Computed values

When IL-type (ilmenite) KNbO3 (stress-free, space group R-3) is calculated with r2SCAN+rVV10 (remark: not checked against measurements; the ilmenite-type cell's phonons weren't tested), the mean bond distance around K is 2.705 angstrom, the K-site ECoN is 6.3, the mean bond distance around Nb is 1.975 angstrom and the Nb-site ECoN is 5.5.